First-principles data

Np₄BaO₁₂ in C2/m by r2SCAN+U => E_hull 92 meV/atom, crystallographic density Dx 7.00 g/cm3
ScNbNi6 in Pmm2 by r2SCAN => n(Sc 3d) per atom summed over filled states 2.1, band center ε_3d − EF of occupied Sc states -2.50 eV, n(Nb 4d) per atom summed over filled states 4.4, band center ε_4d − EF of occupied Nb states -3.08 eV, n(Ni 3d) per atom summed over filled states 8.8, band center ε_3d − EF of occupied Ni states -2.00 eV
MoSrRbF₆ in Imma by r2SCAN+U => E_hull 45 meV/atom, crystallographic density Dx 3.95 g/cm3
Al₃PdSc₃Si₂ in P-62m by r2SCAN => elastic stiffness C11 199 GPa, elastic stiffness C12 67.4 GPa, elastic stiffness C13 73.5 GPa, elastic stiffness C33 205 GPa, elastic stiffness C44 100 GPa
AuAg₃Sr in I4mm by r2SCAN => mean atomic volume 22.9 Å³/atom
PtCaSr₂ in Pnma by r2SCAN => mean atoms-in-molecules (AIM) basin volume for Sr 26.9 Å³, mean atoms-in-molecules (AIM) basin volume for Ca 30.6 Å³, mean atoms-in-molecules (AIM) basin volume for Pt 57.3 Å³
NaAmBO3 in C2/m by r2SCAN => mean atoms-in-molecules (AIM) basin volume for Na 7.5 Å³, mean atoms-in-molecules (AIM) basin volume for Am 20.6 Å³, mean atoms-in-molecules (AIM) basin volume for B 1.7 Å³, mean atoms-in-molecules (AIM) basin volume for O 14.6 Å³
Ni₂SrSb₂ in P4/nmm by r2SCAN => average QTAIM charge of Sr 1.39 e, average QTAIM charge of Ni -0.34 e, average QTAIM charge of Sb -0.35 e